Calculated properties

rMS-RPBEl run on Y8Al [I4/mmm], (110) surface, 7.4 Å film (remark: doubtful: it includes the strain energy of another functional's geometry) finished: surface energy = 0.99 J m-2
PBEsol run on CoTi2Si2 [P4/mbm], (100) surface, 11.8 Å film finished: surface energy = 2.55 J m-2
r2SCAN run on wolframite-type ScNbO4 [P2/c], (010) surface, 5.7 Å film (remark: doubtful: the cells may differ in a second way, such as a distortion that only some of them made, so their differences needn't come from the stated change) finished: surface energy = 0.91 J m-2
HSE06 run on LiBeAs [P6₃mc, #186], (112̄0) slab, 5.8-Å-thick slab finished: surface energy = 0.88 J m-2
SCAN+rVV10 run on Sc₄N₂Se₃ [C2/m, #12], (010) slab, 7.3-Å-thick slab (remark: doubtful: it includes the strain energy of another functional's geometry) finished: surface energy = 1.25 J m-2
r2SCAN run on L21 TaNi₂Ga, (110) slab, 6.3-Å-thick slab finished: surface energy = 2.12 J m-2
r2SCAN+D3(BJ) run on TiV₄Pt₅ [P4/mmm, #123], (110) slab, 3.8-Å-thick slab (remark: doubtful: it includes the strain energy of another functional's geometry) finished: surface energy = 2.97 J m-2
r2SCAN run on Cd4HgTe5 [Cm], (010) surface, 6.9 Å film finished: surface energy = 0.26 J m-2
vdW-DF3-opt1 run on Sc2Te3 [R-3], (11-20) surface, 10.6 Å film (remark: doubtful: it includes the strain energy of another functional's geometry) finished: surface energy = 0.69 J m-2
LDA run on Hf₆PdGa₂ [P6̄2m, #189], (101̄0) slab, 13.5-Å-thick slab (remark: doubtful: it includes the strain energy of another functional's geometry) finished: surface energy = 2.40 J m-2
SevenNet-0+D3(BJ) (machine-learned potential) run on InAl₂B₂As₅ [Cm, #8], (010) slab, 3.8-Å-thick slab finished: surface energy = 0.63 J m-2
optB88-vdW run on PdCu₅ [Cmmm, #65], (100) slab, 7.3-Å-thick slab (remark: doubtful: it includes the strain energy of another functional's geometry) finished: surface energy = 1.86 J m-2